Simulation summary

NaBiSSe in R3m; r²SCAN; unit cell dimension a 4.120 Å; c-axis length 20.71 Å; D_calc 5.612 g/cm3; average nearest-neighbor distance ⟨dNN⟩ 2.894 Å
Hg3CdS2Se2 in Cmm2, on the lattice of Hg3ZnS2Se2; r²SCAN; average nearest-neighbor distance ⟨dNN⟩ 2.532 Å; mean bond length between the Cd site and its 4 nearest neighbours 2.548 Å